Simulation summary

| compound | theory | remark | result |
|---|---|---|---|
| hexagonal Ti2GaC(0001)/monoclinic Nb2O5(100) | r2SCAN+rVV10 | this method failed a lab check: work of separation | ideal work of separation (W_sep) 4.66 J/m² |
| rhombohedral KLuS2(10-14)/cubic SrTiO3(110) | r2SCAN+rVV10 | - | ideal work of separation (W_sep) 0.798 J/m²; shortest distance across the interface 2.16 Å; interface dipole 0.141 eV |